Calculated properties

Crystal & Symmetry & System & experiment & Functional & Remark & Result \\
\hline
Sn₂ZnTe₃ & P3̄m1 & - & - & SCAN & doubtful: it includes the strain energy of another functional's geometry & E_f -0.17 eV per atom \\
Mn₆GaSn & P6̄m2 & - & - & PBEsol & - & E_f 0.09 eV per atom \\
Ge7Si3 & R3m & +3% biaxial strain in the (0001) plane & - & GFN1-xTB (tight binding) & - & cell volume per atom 24.6 Å³ per atom \\
TiNiAl₂ & I4/mmm & +1.5% uniaxial strain parallel to [001] & - & r²SCAN & doubtful & cell volume per atom 13.9 Å³ per atom \\
Ca₂Sc₂CAs₂ & P6̄m2 & uniaxial ε_[0001] = +3.6%, ε_⊥ = 0 & - & r²SCAN & without LO-TO splitting & top zone-centre optical mode 380 cm^-1 \\
InGaO₃ & R3̄ & external pressure of 8 GPa & InGaO3 (β-Ga2O3 type, C2/m) at ambient pressure: band gap = 3.3 eV (approximate) & GW (G0W0 from PBE) & - & calculated lowest direct bandgap 3.701 eV \\
magnesium germanium diarsenide (MgGeAs₂) & Pna2₁ & - & - & SevenNet-l3i5 (machine-learned potential) & - & G_Hill 17.03 GPa; isotropic Young's modulus in the Voigt–Reuss–Hill (VRH) scheme 46.32 GPa; ν_H 0.360; polycrystalline longitudinal sound velocity 4.413 km s⁻¹; aggregate shear-wave velocity V_S 2.064 km s⁻¹; Debye temperature Θ_D from the average sound velocity 234.6 K \\
Ni4N & P-43m & +2% biaxial strain in the (001) plane, other dimensions held & - & PBEsol & - & average nearest-neighbor distance ⟨d_NN⟩ 1.749 Å; smallest first-neighbour distance of nitrogen 1.749 Å; maximum first-shell N–neighbour separation r_max 1.749 Å \\